We ran r²SCAN on HSE06 geometries on a missing Si atom complexed with a F substitutional on C in 4H-SiC (4H polytype, charge 0, spin 1/2, on the hexagonal site of C and the quasi-cubic site of Si, about C1 symmetry, nucleus: C with 4 Si at 1.88 to 1.90 Å, 2.93 Å from the atom with the most spin) (remark: in a test radical the isotropic part was over 25% off the all-electron value) and found that its isotropic ¹³C hyperfine coupling a is 18.0 MHz and its axial ¹³C hyperfine coupling b (A∥ = a + 2b) is 5.95 MHz.
When Cl at a substitutional site in diamond (C) (charge -1, spin 1, about C2v symmetry, nucleus: C with 4 C at 1.53 to 1.55 Å, 2.33 Å from the atom with the most spin, mean of 4 alike) is calculated with PBEsol on HSE06 geometries, the isotropic ¹³C hyperfine coupling a is 17.5 MHz, the axial ¹³C hyperfine coupling b (A∥ = a + 2b) is 1.29 MHz and the net spin on the atom (in its Voronoi cell) is 0.028 electrons.